Q: What does DFT-r2SCAN give for CsAlF$_4$·2H$_2$O [#15]?
A: The elastic constant C$_{44}$ is 9.2 GPa, the elastic constant C$_{55}$ is 22.3 GPa, the elastic constant C$_{66}$ is 15.1 GPa, the elastic constant C$_{15}$ is 2.8 GPa, the elastic constant C$_{25}$ is 3.9 GPa and the elastic constant C$_{35}$ is 2.2 GPa.

Task: estimate the DFT-r2SCAN result for Cu$_2$GeTe$_2$S [#44].
Answer: elastic constant C$_{44}$ 37.2 GPa, elastic constant C$_{55}$ 36.1 GPa and elastic constant C$_{66}$ 19.1 GPa

Task: estimate the DFT-r2SCAN result for MgGaAlO4 [P4122].
Answer: elastic constant C$_{11}$ 374 GPa, elastic constant C$_{12}$ 91.0 GPa, elastic constant C$_{13}$ 149 GPa, elastic constant C$_{33}$ 316 GPa, elastic constant C$_{44}$ 143 GPa and elastic constant C$_{66}$ 83.9 GPa

Q: What does DFT-r2SCAN give for Al$_5$Ni$_6$Mn [#65]?
A: The elastic constant C$_{44}$ is 135 GPa, the elastic constant C$_{55}$ is 134 GPa and the elastic constant C$_{66}$ is 26.8 GPa.